formula & space group & method & result \\
\hline
Br$_4$InLa & R$\bar{3}$m, rhombohedral & r²SCAN+rVV10 shifted to the HSE06 gap & long-wavelength limit of the optical refractive index n$_∞$ 2.06; ion-clamped dielectric constant 4.26; refractive index at 589 nm 2.15; long-wavelength Δn 0.078; birefringence at 589 nm 0.104; V-number 16 \\
C$_4$H$_{13}$Cl$_2$N$_5$O$_2$ & C2/c, monoclinic & r²SCAN+rVV10 shifted to the HSE06 gap & long-wavelength limit of the optical refractive index n$_∞$ 1.69; ion-clamped dielectric constant 2.87; refractive index at 589 nm 1.73; long-wavelength Δn 0.308; birefringence at 589 nm 0.353; V-number 27 \\
wolframite-type scandium tantalate & - & r²SCAN shifted to the HSE06 gap & long-wavelength limit of the optical refractive index n$_∞$ 2.08; ion-clamped dielectric constant 4.34; refractive index at 589 nm 2.13; long-wavelength Δn 0.081; birefringence at 589 nm 0.087; V-number 37 \\
cesium indium pyrophosphate & P2$_1$/c, monoclinic & r²SCAN shifted to the HSE06 gap & long-wavelength limit of the optical refractive index n$_∞$ 1.61; ion-clamped dielectric constant 2.59; refractive index at 589 nm 1.62; long-wavelength Δn 0.010; birefringence at 589 nm 0.010; V-number 73 \\
Ga27As25N2 & P1 & r²SCAN shifted to the HSE06 gap & long-wavelength limit of the optical refractive index n$_∞$ 3.32; ion-clamped dielectric constant 11.0; refractive index at 589 nm 3.73; long-wavelength Δn 0.022; birefringence at 589 nm 0.209; energy at which direct absorption first reaches 1 per micrometre 0.98 eV \\
CsMgNpTe3 & Cmcm & r²SCAN+rVV10 shifted to the HSE06 gap & long-wavelength limit of the optical refractive index n$_∞$ 2.41; ion-clamped dielectric constant 5.82; refractive index at 589 nm 2.81; long-wavelength Δn 0.261; birefringence at 589 nm 0.892; energy at which direct absorption first reaches 1 per micrometre 1.91 eV \\
CaO$_9$Sr$_2$Ti$_3$ & Fmm2, orthorhombic & r²SCAN shifted to the HSE06 gap & long-wavelength limit of the optical refractive index n$_∞$ 2.23; ion-clamped dielectric constant 4.96; refractive index at 589 nm 2.31; long-wavelength Δn 0.006; birefringence at 589 nm 0.004; V-number 19 \\
BiFr$_2$I$_6$Li & Fm$\bar{3}$m, cubic & r²SCAN shifted to the HSE06 gap with spin–orbit coupling & long-wavelength limit of the optical refractive index n$_∞$ 2.27; ion-clamped dielectric constant 5.15; refractive index at 589 nm 2.68; energy at which direct absorption first reaches 1 per micrometre 2.12 eV; computed energy difference ΔE (absorption onset minus band gap) 0.12 eV; energy at which direct absorption first reaches 10 per micrometre 2.47 eV \\
CsO$_7$Rb$_2$U$_2$ & Cmcm, orthorhombic & r²SCAN+U shifted to the HSE06 gap & long-wavelength limit of the optical refractive index n$_∞$ 1.96; ion-clamped dielectric constant 3.83; refractive index at 589 nm 2.01; long-wavelength Δn 0.009; birefringence at 589 nm 0.002; V-number 25 \\
AsCaCrO$_5$ & P2$_1$2$_1$2$_1$, orthorhombic & r²SCAN+U shifted to the HSE06 gap & long-wavelength limit of the optical refractive index n$_∞$ 1.87; ion-clamped dielectric constant 3.51; refractive index at 589 nm 1.91; long-wavelength Δn 0.109; birefringence at 589 nm 0.118; V-number 37 \\
InK$_3$Pb$_8$Rb$_2$ & R$\bar{3}$m, rhombohedral & r²SCAN shifted to the HSE06 gap with spin–orbit coupling & long-wavelength limit of the optical refractive index n$_∞$ 5.47; ion-clamped dielectric constant 30.0; refractive index at 589 nm 2.77; long-wavelength Δn 1.551; birefringence at 589 nm 1.372; energy at which direct absorption first reaches 1 per micrometre 0.42 eV \\
Cr$_3$InMn$_2$Se$_8$ & R$\bar{3}$m, rhombohedral & r²SCAN shifted to the HSE06 gap & long-wavelength limit of the optical refractive index n$_∞$ 2.99; ion-clamped dielectric constant 8.97; refractive index at 589 nm 3.77; long-wavelength Δn 0.013; birefringence at 589 nm 0.016; energy at which direct absorption first reaches 1 per micrometre 1.68 eV \\
Sr4EuCl10 & I4/mmm & r²SCAN+rVV10 shifted to the HSE06 gap & long-wavelength limit of the optical refractive index n$_∞$ 1.66; ion-clamped dielectric constant 2.76; refractive index at 589 nm 1.68; long-wavelength Δn 0.001; birefringence at 589 nm 0.001; V-number 52 \\
Rb2WO4 & C2/m & r²SCAN shifted to the HSE06 gap & long-wavelength limit of the optical refractive index n$_∞$ 1.70; ion-clamped dielectric constant 2.88; refractive index at 589 nm 1.72; long-wavelength Δn 0.014; birefringence at 589 nm 0.014; V-number 44 \\
K2Cu(C2O4)2·4H2O & P21/c & r²SCAN+rVV10 shifted to the HSE06 gap & long-wavelength limit of the optical refractive index n$_∞$ 1.57; ion-clamped dielectric constant 2.45; refractive index at 589 nm 1.58; long-wavelength Δn 0.199; birefringence at 589 nm 0.218; V-number 45 \\
Zn$_3$(PO$_4$)$_2$·H$_2$O & P2$_1$/c, monoclinic & r²SCAN shifted to the HSE06 gap & long-wavelength limit of the optical refractive index n$_∞$ 1.63; ion-clamped dielectric constant 2.66; refractive index at 589 nm 1.64; long-wavelength Δn 0.014; birefringence at 589 nm 0.014; V-number 71 \\